PW6B95-D3(BJ)//ωB97X-D3(BJ) run on reactant complex of the gas-phase abstraction Al(CH3CH(CH3)O)(CH3)2 + H → Al(CH3C(CH3)O)(CH3)2 + H2, spin doublet (remark: not checked against measurements) finished: relative enthalpy ΔH at 298 K (isolated reactants taken as zero) = -36.2 kJ mol⁻¹
r2SCAN-D4//ωB97X-D3(BJ) run on gas-phase CuI···AlH(CH3)2 adduct formed prior to ligand exchange to CuH and Al(CH3)2I, multiplicity: singlet (remark: not checked against measurements) finished: relative enthalpy ΔH at 298 K (isolated reactants taken as zero) = -152.5 kJ mol⁻¹
r2SCAN-D4//ωB97X-D3(BJ) run on the reactant complex of the gas-phase protolysis Ti(CH3)Cl3 + CH3CH(CH3)OH → Ti(CH3CH(CH3)O)Cl3 + CH4, singlet (remark: not checked against measurements) finished: relative enthalpy ΔH at 298 K (isolated reactants taken as zero) = -49.1 kJ mol⁻¹
r2SCAN-D4//ωB97X-D3(BJ) run on product complex (PC) of the gas-phase silylation reaction Al(N(CH3)2)3 + Si2H6 → Al(N(CH3)2)2(SiH3) + SiH3N(CH3)2, multiplicity: singlet (remark: not checked against measurements) finished: relative enthalpy ΔH at 298 K (isolated reactants taken as zero) = -57.6 kJ mol⁻¹
r2SCAN-D4//ωB97X-D3(BJ) run on reactant complex of the gas-phase protolysis Ru(Me-amd)2(CO)2 + CH3OH → Ru(Me-amd)(CH3O)(CO)2 + HMe-amd, singlet; HMe-amd: N,N'-dimethylacetamidine, Me-amd: N,N'-dimethylacetamidinate (remark: not checked against measurements) finished: relative enthalpy ΔH at 298 K (isolated reactants taken as zero) = -29.0 kJ mol⁻¹
ωB97M-V//ωB97X-D3(BJ) run on reactant complex for gas-phase oxidative addition of SiH2Cl2 to Ru(CH2CHCH2)2 to give Ru(CH2CHCH2)2(SiH2Cl)Cl, multiplicity: singlet (remark: not checked against measurements) finished: relative enthalpy ΔH at 298 K (isolated reactants taken as zero) = -164.4 kJ mol⁻¹
PBE0-D3(BJ)//ωB97X-D3(BJ) run on the reactant complex of the gas-phase reaction Mo(N(CH3)2)4 + Si(OH)(NH2)3 → Mo(OSi(NH2)3)(N(CH3)2)3 + HN(CH3)2, singlet; second reactant: a molecular model of a silanol on nitride; surface modeled: silicon nitride (remark: not checked against measurements; spin-contaminated) finished: relative enthalpy ΔH at 298 K (isolated reactants taken as zero) = -36.7 kJ mol⁻¹
r2SCAN-D4//ωB97X-D3(BJ) run on gas-phase ligand-exchange intermediate (reactants Sc(CH3)2Br + Al(CH3)3, products Sc(CH3)3 + Al(CH3)2Br), singlet state, after bond formation but before bond cleavage (remark: not checked against measurements) finished: relative enthalpy ΔH at 298 K (isolated reactants taken as zero) = -140.6 kJ mol⁻¹
PBE0-D3(BJ)//ωB97X-D3(BJ) run on pre-reactive complex in the gas-phase insertion reaction of AlH(CH3)2 with SiHCl to give AlH(SiHClCH3)(CH3), multiplicity: singlet (remark: not checked against measurements) finished: relative enthalpy ΔH at 298 K (isolated reactants taken as zero) = -175.0 kJ mol⁻¹
PBE0-D3(BJ)//ωB97X-D3(BJ) run on gas-phase TaF5···In(CH3)3 adduct formed prior to ligand exchange to Ta(CH3)F4 and In(CH3)2F, multiplicity: singlet (remark: not checked against measurements) finished: relative enthalpy ΔH at 298 K (isolated reactants taken as zero) = -7.5 kJ mol⁻¹
PBE0-D3(BJ)//ωB97X-D3(BJ) run on post-reaction complex of the abstraction VCl4 + SiCl3 → VCl3 + SiCl4 in the gas phase, multiplicity = 3 (remark: not checked against measurements) finished: relative enthalpy ΔH at 298 K (isolated reactants taken as zero) = -212.7 kJ mol⁻¹
PBE0-D3(BJ)//ωB97X-D3(BJ) run on product complex (PC) for the ligand exchange VCl4(g) + Zn(C2H5)2(g) → V(C2H5)Cl3(g) + Zn(C2H5)Cl(g), spin doublet (remark: not checked against measurements) finished: relative enthalpy ΔH at 298 K (isolated reactants taken as zero) = -99.6 kJ mol⁻¹
r2SCAN-D4//ωB97X-D3(BJ) run on gas-phase ScBr3···SiCl4 adduct formed prior to ligand exchange to ScBr2Cl and SiBrCl3, multiplicity: singlet (remark: not checked against measurements) finished: relative enthalpy ΔH at 298 K (isolated reactants taken as zero) = -50.6 kJ mol⁻¹
PBE0-D3(BJ)//ωB97X-D3(BJ) run on reactant-side complex (gas-phase silylation, InCl3 + Si2Cl6 → In(SiCl3)Cl2 + SiCl4), multiplicity: singlet (remark: not checked against measurements) finished: relative enthalpy ΔH at 298 K (isolated reactants taken as zero) = -27.2 kJ mol⁻¹
PBE0-D3(BJ)//ωB97X-D3(BJ) run on gas-phase ligand-exchange intermediate (reactants NbI5 + Al(CH3)2Cl, products NbClI4 + Al(CH3)2I), singlet state, after bond formation but before bond cleavage (remark: not checked against measurements) finished: relative enthalpy ΔH at 298 K (isolated reactants taken as zero) = -83.9 kJ mol⁻¹
r2SCAN-D4//ωB97X-D3(BJ) run on intermediate of the gas-phase ligand exchange NiCp(NO) + AlCl3 → NiCl(NO) + AlCpCl2, singlet state, after bond formation but before bond cleavage (remark: not checked against measurements; spin-contaminated) finished: relative enthalpy ΔH at 298 K (isolated reactants taken as zero) = -18.8 kJ mol⁻¹
PBE0-D3(BJ)//ωB97X-D3(BJ) run on the reactant complex of the gas-phase protolysis MoHCp2I + HI → MoCp2I2 + H2, singlet (remark: not checked against measurements) finished: relative enthalpy ΔH at 298 K (isolated reactants taken as zero) = -26.3 kJ mol⁻¹
PBE0-D3(BJ)//ωB97X-D3(BJ) run on the reactant complex of the gas-phase oxidative addition NiCl2 + HI → NiHCl2I, triplet (remark: not checked against measurements) finished: relative enthalpy ΔH at 298 K (isolated reactants taken as zero) = -46.0 kJ mol⁻¹
ωB97M-V//ωB97X-D3(BJ) run on gas-phase ligand-exchange intermediate (reactants AlF3 + SnCl4, products AlClF2 + SnCl3F), singlet state, after bond formation but before bond cleavage (remark: not checked against measurements) finished: relative enthalpy ΔH at 298 K (isolated reactants taken as zero) = -70.7 kJ mol⁻¹
PBE0-D3(BJ)//ωB97X-D3(BJ) run on pre-reaction complex of the gas-phase protolysis ScBr3 + (CH3)3CNH2 → Sc((CH3)3CNH)Br2 + HBr, multiplicity: singlet (remark: not checked against measurements) finished: relative enthalpy ΔH at 298 K (isolated reactants taken as zero) = -177.1 kJ mol⁻¹
PBE0-D3(BJ)//ωB97X-D3(BJ) run on reactant complex of the gas-phase protolysis Ru(acac)2(CO)2 + HCOOH → Ru(HCOO)(acac)(CO)2 + Hacac, singlet; Hacac: acetylacetone (enol), acac: acetylacetonate (remark: not checked against measurements) finished: relative enthalpy ΔH at 298 K (isolated reactants taken as zero) = -47.7 kJ mol⁻¹
r2SCAN-D4//ωB97X-D3(BJ) run on reactant complex of the gas-phase ligand exchange ScCp2Cl + Si2H6 → ScHCp2 + SiH3SiH2Cl, multiplicity: singlet (remark: not checked against measurements) finished: relative enthalpy ΔH at 298 K (isolated reactants taken as zero) = -26.9 kJ mol⁻¹
ωB97M-V//ωB97X-D3(BJ) run on reactant complex of the gas-phase protolysis W((CH3)3CN)2(N(CH3)2)2 + CH3OH → W((CH3)3CN)2(N(CH3)2)(CH3O) + HN(CH3)2, multiplicity: singlet (remark: not checked against measurements) finished: relative enthalpy ΔH at 298 K (isolated reactants taken as zero) = -27.7 kJ mol⁻¹
ωB97M-V//ωB97X-D3(BJ) run on the reactant complex of the gas-phase abstraction Ti(N(CH3)2)2Cl2 + Cl → Ti(CH3NCH2)(N(CH3)2)Cl2 + HCl, doublet (remark: not checked against measurements) finished: relative enthalpy ΔH at 298 K (isolated reactants taken as zero) = -157.0 kJ mol⁻¹